GAM predicts that RbNaSe in P4/nmm has a computed lowest direct bandgap of 1.728 eV.

DFT (PBEsol) gives FrCsAt2 in P4/mmm (-0.8% biaxial strain in the (001) plane) a computed lowest direct bandgap of 2.740 eV.